Calculated properties

We ran ωB97X-D3(BJ) on the transition state of the gas-phase ligand exchange Cu(Me-amd) + Si2H6 → CuH + CH3NC(CH3)N(CH3)SiH2SiH3 (singlet path; Me-amd: N,N'-dimethylacetamidinate) and found that its r(Cu–N) for the bond being broken is 1.93 Å, its Mayer bond order of the breaking Cu–N bond is 0.56, its r(Si–H) for the bond being broken is 1.59 Å, its Mayer bond order of the breaking Si–H bond is 0.68, its bond-forming Cu···H distance is 1.80 Å and its forming-bond Cu-H Mayer BO is 0.28.